Calculated properties

r²SCAN+rVV10 run on H-covered GaN(000-1), neutral Sc atom on Ga's site, H on three top atoms in four, 1.05 nm² cell finished: mean length of the Sc atom's bonds to the host (in the second atomic layer) = 2.07 Å, mean length of the Sc atom's bonds to the host (in the fourth atomic layer) = 2.07 Å, mean length of the Sc atom's bonds to the host (in the sixth atomic layer) = 2.06 Å